## H loss from cyclo[CCHCHCH(O)CHCH]* to the surface, giving cyclo[CCCHCH(O)CHCH]* + H*, on Mo(110)
optB88-vdW//rev-vdW-DF2 results
remark: the same calculation in rev-vdW-DF2 missed its lab check
reaction barrier measured from the adsorbed reactant: 0.42 eV